DFT results

Calculations on C at the coherent interface of Cu(111) with two sheets of h-BN (one solute atom per 0.66 nm², matched at 1:1 surface cells, rotated by 0°, BN strained by 0.7% and 0.7%) with RPBE+D4 (remark: the same calculation in r2SCAN missed its lab check; an idealized interface, with no sites tried inside the BN; includes a transfer of charge that parted faces wouldn't have) yield a Rice-Wang ΔW_sep per solute, solute retained on the cleaved BN surface (< 0 embrittling) of 4.04 eV.

Calculations on the gas-phase dissociative electron attachment e⁻ + Mo(NtBu)F → Mo(NtBu)⁻ + F with ωB97M-V//ωB97X-D3(BJ) (remark: not checked against measurements) yield a reaction threshold energy from thermochemistry at 0 K of 5.40 eV.

Calculations on La,Gd-codoped polar orthorhombic (Pca2_1) HfO₂ with La on 6.25% and Gd on 6.25% of the cation sites and compensating vacancies on 3.12% of the O sites (cell relaxed to zero stress, single Hf₂₈La₂Gd₂O₆₂ SQS, all units switched together via the tetragonal structure) with DFT-LDA (remark: not checked against measurements; includes an atom's hop to another site) yield a polarisation switching barrier of 17.7 meV per formula unit, an energy difference between the reversed and initial states at fixed dopant positions of 1.2 meV per formula unit and a P_s = ΔP/2 along the c axis of 37.2 μC/cm².

With HSE06-D3(BJ)//r2SCAN+rVV10, we obtain for the reaction Ge-H* + HfCl4 → Ge-Cl* + HfHCl3 on Si₀.₅Ge₀.₅(100)-(2×1) slab with one H adsorbed on each atom of the surface dimers (1.22 nm² supercell) (remark: r2SCAN+rVV10 missed its lab check on barriers; one random arrangement of the alloy) an energy barrier with respect to the adsorbed state of 1.22 eV and an E_TS − E(separated reactants) of 0.47 eV.